First-principles data

When TlCuTiSe3 (P21/m) is calculated with PET-OMAD-S (machine-learned potential) (remark: without LO-TO splitting), the top optical phonon is 291 cm-1.
When Au2Ag3NiIn2 (Amm2) is calculated with MACE-MPA-0 (machine-learned potential) (remark: without LO-TO splitting), the top optical phonon is 158 cm-1.
We ran HISS on Lu2Ni2O7 (Fd-3m) (remark: without LO-TO splitting) and found that its top optical phonon is 731 cm-1.
We ran PBEsol on orthorhombic Be<sub>2</sub>HgTe<sub>3</sub> (Imm2) (remark: without LO-TO splitting) and found that its top optical phonon is 461 cm-1.
We ran PET-OMAD-S (machine-learned potential) on Sc4AsTe4 (C2/m) (remark: without LO-TO splitting) and found that its top optical phonon is 251 cm-1.
When monoclinic Si<sub>2</sub>Te<sub>5</sub> (C2/m) is calculated with PET-MAD-S 1.6 (machine-learned potential) (remark: without LO-TO splitting), the top optical phonon is 341 cm-1.
We ran MACE-MPA-0 (machine-learned potential) on tetragonal Ni<sub>9</sub>FeNb<sub>2</sub> (P4/mmm) (remark: without LO-TO splitting) and found that its top optical phonon is 252 cm-1.
We ran SevenNet-0 (machine-learned potential) on rhombohedral RuBaF<sub>6</sub> (R-3m) (remark: without LO-TO splitting) and found that its top optical phonon is 558 cm-1.
We ran PBEsol on cubic Ag<sub>2</sub>Yb (Fd-3m) (remark: without LO-TO splitting) and found that its top optical phonon is 225 cm-1.
When tetragonal SnV<sub>7</sub> (I4/mmm) is calculated with PBEsol (remark: without LO-TO splitting), the top optical phonon is 297 cm-1.
When cubic Mo<sub>4</sub>TaTi (F-43m) is calculated with SevenNet-0 (machine-learned potential) (remark: without LO-TO splitting), the top optical phonon is 262 cm-1.
When triclinic C<sub>10</sub>H<sub>6</sub>Cl<sub>2</sub>N<sub>2</sub>S<sub>2</sub> (P-1) is calculated with rVV10 (remark: without LO-TO splitting), the top optical phonon is 3126 cm-1.
We ran r2SCAN on monoclinic ordered Ge<sub>0.75</sub>Si<sub>0.25</sub> (P2<sub>1</sub>/m) (remark: without LO-TO splitting) and found that its top optical phonon is 474 cm-1.
We ran PET-OMat-S (machine-learned potential) on tetragonal VCo<sub>2</sub>Si<sub>2</sub> (I4/mmm) (remark: without LO-TO splitting) and found that its top optical phonon is 556 cm-1.
We ran PET-OMat-S (machine-learned potential) on hexagonal AuAgNa<sub>2</sub>Se<sub>2</sub> (P-6m2) (remark: without LO-TO splitting) and found that its top optical phonon is 162 cm-1.
When rhombohedral UKF<sub>6</sub> (R-3) is calculated with PBEsol (remark: without LO-TO splitting), the top optical phonon is 593 cm-1.